First-principles data

When a near-interface Ge dangling-bond defect backed by one Ge and two Si at SiO$_{2}$ on relaxed Si$_{0.5}$Ge$_{0.5}$(001) (0.5 Å into the Si0.5Ge0.5 from interface 2, total charge 0, reaction: Ge-H + H2O → Ge-OH + H2) is calculated with DFT-r2SCAN (remark: one path at one site in one model; not checked against measurements), the relative energy of the initial configuration (zero: neutral passivated defect alone + gaseous H$_{2}$O) is -0.29 eV and the E(TS) w.r.t. isolated passivated site (q = 0) + gas-phase H$_{2}$O is 1.89 eV.